Computed values

Crystal & Symmetry & Method & Remark & Formation energy [eV per atom] \\
\hline
monoclinic Cu6SeTe5 & No. 8 & AM05 & - & 0.15 \\
Ge4SSe3 & Pmm2 & r2SCAN & doubtful: it includes the strain energy of another functional's geometry & -0.14 \\
Co4GeSi3 & R3 & SCAN & doubtful: it includes the strain energy of another functional's geometry & -0.42 \\
Ge9C & Imm2 & PBE & - & 0.22 \\
hexagonal SbTaP2Cl2 & No. 187 & PBE+D3(BJ) & - & -0.31 \\
orthorhombic MgCdCuO3 & No. 63 & PBEsol & - & -1.39 \\
orthorhombic TiVGe2 & No. 47 & PBEsol & - & -0.35 \\
triclinic Ag6TiV2F18 & No. 1 & PBE+U & - & -2.41 \\
rhombohedral Ta3MoS6 & No. 146 & r2SCAN & doubtful: it includes the strain energy of another functional's geometry & -0.95 \\
Hf2Ti2CN3 & Pmm2 & rSCAN & doubtful: it includes the strain energy of another functional's geometry & -1.78 \\
orthorhombic HfTaNbN3 & No. 44 & PBEsol & - & -1.45 \\
Pt2Pd2GeSn & Pmmm & PBEsol & - & -0.42 \\
trigonal GeSn2S2Se4 & No. 156 & LDA & doubtful: it includes the strain energy of another functional's geometry & -0.34 \\
WTaS3Te & P3m1 & r²SCAN+rVV10 & doubtful: it includes the strain energy of another functional's geometry & -0.79 \\
rhombohedral InBNP & No. 160 & PET-OMat-S (machine-learned potential) & - & -0.19 \\
tetragonal MgSn3O4 & No. 99 & LDA & doubtful: it includes the strain energy of another functional's geometry & -1.75 \\